Simulation summary

rhombohedral Sc<sub>2</sub>InSe(11-20) (No. 166) (slab thickness = 3.6 Å) was studied in HISS (remark: doubtful: it includes the strain energy of another functional's geometry), where its surface energy per unit area equals 1.1 J/m².
tetragonal Y<sub>3</sub>Fe<sub>2</sub>B<sub>2</sub>N<sub>3</sub>(100) (No. 139) (slab thickness = 3.4 Å) was studied in HSE06, where its net spin moment equals 0.6 Bohr magnetons per atom.
Within PBEsol, a substitutional gallium impurity at the zirconium site (Ga<sub>Zr</sub>) (4-fold site) in tetragonal Zr<sub>3</sub>GeO<sub>8</sub> (No. 121) (1 out of 12) is found to have a theoretical width of the largest electronic gap close to E<sub>F</sub> of 4.021 eV and a theoretical E<sub>gap</sub> (HOMO-LUMO) of 0.000 eV.
Within MS-PBEl, trigonal TaMoAs<sub>2</sub> (No. 164) (remark: doubtful: it includes the strain energy of another functional's geometry) is found to have a ΔH<sub>f</sub> of -0.3 eV/atom.
A substitutional cadmium impurity at the aluminum site (Cd<sub>Al</sub>) (site 2 of 4) in monoclinic ScHf<sub>3</sub>Al<sub>8</sub> (No. 8) (1 out of 24) was studied in HSE06, where its near-Fermi-level density of states (DOS, window half-width ≈ 0.4 eV) equals 0.291 states/eV per atom.
Within HSE06, the (010) surface of IrRh2In3 (Cmmm) (13.1 Å film) is found to have an electron work function of 4.7 eV.
Br substituting for S in Rh3Bi2S2 (I213) (1 in 8) was studied in optB88-vdW (remark: doubtful: it includes the strain energy of another functional's geometry), where its ΔE<sub>sub</sub> equals 0.7 eV.
Within HISS+SOC, a (100) slab of Ni<sub>2</sub>InSn<sub>2</sub> (~9 Å thick ({100} of the parent tetragonal lattice), outermost Sn replaced by Sb) (remark: doubtful) is found to have a near-Fermi-level density of states (DOS, window half-width ≈ 0.2 eV) of 0.383 states/eV per atom.
A substitutional sulfur impurity at the phosphorus site (S<sub>P</sub>) in hexagonal SrPdP (No. 194) (1 out of 8) was studied in r2SCAN, where its lattice constant a equals 4.148 Å, its c equals 8.847 Å, its mean dopant-site bond length (CN = 3) equals 2.438 Å and its change in cell volume per atom equals -0.320 %.
A 2D form of monoclinic Hf<sub>3</sub>SnS<sub>8</sub> (No. 10) (2 monolayers) was studied in rev-vdW-DF2, where its electron affinity equals 5.9 eV.
Within WC, a (100) film of CaNiPN (about 7 Å thick (on the ordered crystal's own axes)) is found to have a near-Fermi-level density of states (DOS, window half-width ≈ 0.2 eV) of 0.430 states/eV per atom.
Within r2SCAN+SOC, monoclinic Sc<sub>2</sub>Te<sub>3</sub> (No. 12) (remark: doubtful: it includes the strain energy of another functional's geometry) is found to have a ΔH<sub>f</sub> of -1.4 eV/atom.
Neutral antisite gallium on the rhodium sublattice (Ga<sub>Rh</sub>) in tetragonal CaRhGa<sub>3</sub> (No. 107) (25-atom supercell) was studied in PBEsol, where its near-Fermi-level density of states (DOS, window half-width ≈ 0.4 eV) equals 0.436 states/eV per atom.
Within optB86b-vdW, a substitutional lithium impurity at the magnesium site (Li<sub>Mg</sub>) in orthorhombic MgPd<sub>3</sub>O<sub>6</sub> (No. 65) (1 out of 4) (remark: doubtful) is found to have a total magnetization of the cell of 0.013 Bohr magnetons and a maximum spin magnetic moment on a single atom of 0.001 Bohr magnetons.
The neutral indium vacancy (V<sub>In</sub>) in tetragonal Ni<sub>5</sub>InP (No. 123) (relative to the pure elements, supercell of 28 atoms) was studied in vdW-DF2 (remark: doubtful: it includes the strain energy of another functional's geometry), where its E<sub>f</sub> equals 0.5 eV.
A substitutional aluminum impurity at the platinum site (Al<sub>Pt</sub>) in tetragonal RuPt (No. 129) (1 out of 16) was studied in HSE06, where its near-Fermi-level density of states (DOS, window half-width ≈ 0.4 eV) equals 0.645 states/eV per atom.